{"compound": "rutile MgF2", "system": "In substitutional on Mg", "method": "hybrid DFT (HSE06)", "nearest-neighbour distance dNN of In (neighbour: F), charge +1 [angstrom]": 2.05, "distance of the In atom from the lattice site, charge +1 [angstrom]": 0.00, "nearest-neighbour distance dNN of In (neighbour: F), charge -1 [angstrom]": 2.33, "distance of the In atom from the lattice site, charge -1 [angstrom]": 0.37}